DFT results

When GeRu3SiZn (I4/mmm, No. 139) is calculated with r2SCAN, the density of states N(E) averaged over approximately E_F ± 0.4 eV is 0.581 states/eV per atom.

When GeNi8SnY2 (Immm, No. 71) is calculated with PBEsol, the density of states N(E) averaged over approximately E_F ± 0.4 eV is 0.737 states/eV per atom, the polycrystalline shear modulus in the Voigt-Reuss-Hill approximation is 68.58 GPa, the Young's modulus (Voigt–Reuss–Hill average) is 179.6 GPa, the ω_max(Γ) of the simulation cell is 324.0 cm⁻¹, the ΔE_mix vs. Cmmm YNi4Sn and Cmmm YNi4Ge is 6.821 meV per atom and the isotropic Poisson ratio (VRH) is 0.309.

We ran r2SCAN+rVV10 on gold(II) fluoride (Cmce, No. 64) and found that its density of states N(E) averaged over approximately E_F ± 0.4 eV is 0.392 states/eV per atom.

When Al2Ga2N2PAs (Fmm2) is calculated with LDA, the density of states N(E) averaged over approximately E_F ± 0.4 eV is 0.145 states/eV per atom.

We ran PBEsol on Cu2LuO4 (I41/a, No. 88) and found that its density of states N(E) averaged over approximately E_F ± 0.4 eV is 0.396 states/eV per atom, its spin polarization ratio near the Fermi energy is 28.73 %, its ω_max(Γ) of the simulation cell is 639.5 cm⁻¹ and its largest local magnetic moment (spin contribution) is 0.243 μ_B.

We ran AM05+SOC on LiSe2Zr (P-3m1, No. 164) and found that its density of states N(E) averaged over approximately E_F ± 0.4 eV is 0.410 states/eV per atom.

We ran OFR2 on CrZn3Zr2 (R-3m, No. 166) and found that its density of states N(E) averaged over approximately E_F ± 0.4 eV is 0.914 states/eV per atom and its largest local magnetic moment (spin contribution) is 2.833 μ_B.

When AuCFeMn (P2/m, No. 10) is calculated with rev-vdW-DF2, the density of states N(E) averaged over approximately E_F ± 0.4 eV is 0.683 states/eV per atom, the spin polarization ratio near the Fermi energy is -46.04 % and the largest local magnetic moment (spin contribution) is 2.471 μ_B.

When CoIrRu2Sc2 (C2/m, No. 12) is calculated with HSE06, the density of states N(E) averaged over approximately E_F ± 0.4 eV is 0.469 states/eV per atom, the spin polarization ratio near the Fermi energy is 3.33 %, the ω_max(Γ) of the simulation cell is 331.1 cm⁻¹ and the largest local magnetic moment (spin contribution) is 2.009 μ_B.

We ran TASK on Se8Sn3Ti (P2/m, No. 10) (+2.4% strain applied along the [100] axis) and found that its density of states N(E) averaged over approximately E_F ± 0.4 eV is 0.175 states/eV per atom.

We ran optB88-vdW on PtSSe (P3m1, No. 156) and found that its density of states N(E) averaged over approximately E_F ± 0.4 eV is 0.189 states/eV per atom.

We ran HSE06 on copper indium ditelluride (Cm, No. 8) and found that its density of states N(E) averaged over approximately E_F ± 0.4 eV is 0.055 states/eV per atom.

When FeRh4 (I4/m, No. 87) is calculated with r2SCAN (remark: not the ground state), the density of states N(E) averaged over approximately E_F ± 0.4 eV is 1.063 states/eV per atom, the spin polarization ratio near the Fermi energy is 9.81 %, the ω_max(Γ) of the simulation cell is 232.3 cm⁻¹ and the largest local magnetic moment (spin contribution) is 3.393 μ_B.

When MnNi2Pt (C2/m, No. 12) is calculated with HSE06, the density of states N(E) averaged over approximately E_F ± 0.4 eV is 0.341 states/eV per atom, the spin polarization ratio near the Fermi energy is -32.92 % and the largest local magnetic moment (spin contribution) is 4.223 μ_B.

We ran r2SCAN+D3(BJ)-ATM+SOC on Zr2Sn (P4/nmm) and found that its density of states N(E) averaged over approximately E_F ± 0.4 eV is 0.763 states/eV per atom.

We ran HSE06 on Y2Ni4Si2AsP (Amm2) and found that its density of states N(E) averaged over approximately E_F ± 0.4 eV is 0.315 states/eV per atom and its ω_max(Γ) of the simulation cell is 384.6 cm⁻¹.

We ran MS-PBEl on Bi4Hf3Y4Zr (C2/m, No. 12) and found that its density of states N(E) averaged over approximately E_F ± 0.4 eV is 0.928 states/eV per atom.

When In3Ga3NPSb4 (Pmm2) is calculated with r2SCAN, the density of states N(E) averaged over approximately E_F ± 0.4 eV is 0.119 states/eV per atom and the ω_max(Γ) of the simulation cell is 515.4 cm⁻¹.

We ran rev-vdW-DF2 on silver selenogallate (P3m1, No. 156) and found that its density of states N(E) averaged over approximately E_F ± 0.4 eV is 0.189 states/eV per atom.

When copper(II) sulphide (P63mc, No. 186) (under biaxial strain of -1.2% in the (0001) plane) is calculated with OFR2, the density of states N(E) averaged over approximately E_F ± 0.4 eV is 0.778 states/eV per atom.

When Ca2La4Sn2CN (I4/mmm) is calculated with PBEsol, the density of states N(E) averaged over approximately E_F ± 0.4 eV is 0.350 states/eV per atom, the polycrystalline shear modulus in the Voigt-Reuss-Hill approximation is 47.07 GPa, the Young's modulus (Voigt–Reuss–Hill average) is 114.7 GPa, the ω_max(Γ) of the simulation cell is 400.4 cm⁻¹, the isotropic Poisson ratio (VRH) is 0.218 and the v_L (polycrystal) is 4.732 km/s.

When BaAuSnGe2 (I4mm) is calculated with WC, the density of states N(E) averaged over approximately E_F ± 0.4 eV is 0.303 states/eV per atom and the ΔE_mix vs. I4mm BaAuSn3 and I4mm BaAuGe3 is 12.76 meV per atom.

We ran LAK on Al6CoRu5 (P4/mmm, No. 123) and found that its density of states N(E) averaged over approximately E_F ± 0.4 eV is 0.653 states/eV per atom.

When C6Nb5V (P-3m1, No. 164) is calculated with r2SCAN+rVV10, the density of states N(E) averaged over approximately E_F ± 0.4 eV is 0.388 states/eV per atom.

We ran r2SCAN+rVV10 on CdInRh2 (Fm-3m, No. 225) and found that its density of states N(E) averaged over approximately E_F ± 0.4 eV is 0.357 states/eV per atom.

When CsCl-type RuSc is calculated with MS0, the density of states N(E) averaged over approximately E_F ± 0.4 eV is 0.851 states/eV per atom.

We ran PBEsol on MoRh (Cmmm, No. 65) (remark: doubtful: it relaxed to a cell whose proportions differ from the given one's by over 8%) and found that its density of states N(E) averaged over approximately E_F ± 0.4 eV is 0.629 states/eV per atom.

When Ge3Ni2PdTi3 (Amm2, No. 38) is calculated with r2SCAN, the density of states N(E) averaged over approximately E_F ± 0.4 eV is 0.621 states/eV per atom, the ω_max(Γ) of the simulation cell is 296.4 cm⁻¹ and the ΔE_mix vs. P-62m TiPdGe and P-62m TiNiGe is 4.482 meV per atom.

When As4NbSe4Ta3 (Pm, No. 6) is calculated with HSE03, the density of states N(E) averaged over approximately E_F ± 0.4 eV is 0.419 states/eV per atom.

We ran revTPSS on copper germanium sulphide (P31m, No. 157) (in the Cu2GeSe3 lattice) (remark: doubtful: a control may not isolate what it is meant to, or may not be quite as described) and found that its density of states N(E) averaged over approximately E_F ± 0.4 eV is 0.441 states/eV per atom.

When beryllium (P63/mmc, No. 194) is calculated with WC, the density of states N(E) averaged over approximately E_F ± 0.4 eV is 0.054 states/eV per atom.

We ran MS0 on L12 CrPd3 (-1.5% strain applied along the [001] axis) and found that its density of states N(E) averaged over approximately E_F ± 0.4 eV is 1.033 states/eV per atom, its largest local magnetic moment (spin contribution) is 3.345 μ_B, its elastic strain energy is 1.104 meV per atom and its uniaxial tensile stress (negative in compression) is -1.675 GPa.